bare (110)-oriented molybdenum surface, surface Mo atom (bonded to 10 Mo, and to C of the adsorbate; 0.1 Å above the adsorbate-free surface's top heavy atom; one of 2 alike) beside reacted tricarbonyl(2,3-dimethylbutadiene)ruthenium (split into C8H10O2Ru (on Mo) and CO (on Mo)), adsorbed at an areal density of 0.89/nm²; RPBE ΔSCF on r²SCAN+rVV10 geometries (remark: its lab check passed, but had no case like this; other products may be lower); Mo 3d5/2 BE (vs. EF, one-point calibration to experiment): 227.69 eV; molybdenum 3d5/2 core-electron binding energy shift (ΔCEBE) from the same level in the substrate: -0.20 eV